{"compound": "CdZnO4H4", "space_group": "Pm, #6", "method": "r²SCAN+D4", "theoretical E_g [eV]": 2.6}
{"compound": "Co2MnGe", "space_group": "Fm-3m", "method": "DFT-PBE", "mass per unit volume [g/cm3]": 8.66, "energy relative to competing phases [meV per atom]": -46, "cohesive energy per atom [eV/atom]": 4.65, "density of states at the Fermi level [per eV per atom]": 0.33}